Computed values

DFT (PBEsol) gives FeNiPt2 (P4/mmm) (under biaxial strain of +1% in the (110) plane) a spin polarisation near the Fermi level of -52.41 %, a largest spin moment on one atom of 3.210 μB, an energy relative to the unstrained cell of 3.177 meV/atom and a mean in-plane stress, positive in tension of 4.503 GPa.

DFT (PBE) gives CeIn5Rh (P4/mmm) a spin polarisation near the Fermi level of 48.40 % and a largest spin moment on one atom of 0.695 μB. Experimentally, CeIn5Rh (P4/mmm) has an ordered moment of 0.8 μB (for Ce, approximate value).